Calculated properties

| compound | system | theory | remark | result |
|---|---|---|---|---|
| elementary step C2H2* → 2CH* on the Ru(10-15) surface | - | optB88-vdW//rev-vdW-DF2 | the same calculation in rev-vdW-DF2 missed its lab check | activation barrier from the adsorbed reactant 1.05 eV; energy of the transition state relative to the gas-phase reactant -2.04 eV |
| clean TiN(100) surface | tetrakis(dimethylamido)zirconium adsorbed on a full inhibitor layer of aniline (bound by aniline → C6H6N* + ½ H2; 4.5 per nm²), less one molecule per cell,, slab cell with a surface area of 1.78 nm² | r2SCAN+rVV10 | not checked against measurements | molecular adsorption energy (negative if bound) -0.77 eV |